Calculated properties

- VSiC2 (space group R3m): r2SCAN-L density of states N(E) averaged over approximately EF ± 0.2 eV 0.529 states/eV per atom, average Fermi velocity 2.465 10⁵ m/s
- NiSi (nickel monosilicide) (space group Pmmn), strained +3% in shear between [010] and [100]: AM05 density of states N(E) averaged over approximately EF ± 0.2 eV 0.283 states/eV per atom, average Fermi velocity 5.699 10⁵ m/s
- GaBAsSb (space group Pmm2): PBEsol density of states N(E) averaged over approximately EF ± 0.2 eV 0.064 states/eV per atom, G_VRH 50.54 GPa, E_VRH 125.5 GPa, Poisson's ratio from the Hill-averaged bulk and shear moduli 0.241, estimated Vickers hardness (empirical correlation) 7.631 GPa, longitudinal wave velocity of the polycrystalline aggregate 5.103 km/s
- SrCa₃Zn₂ (space group P4/mmm): LDA (VWN) density of states N(E) averaged over approximately EF ± 0.2 eV 0.836 states/eV per atom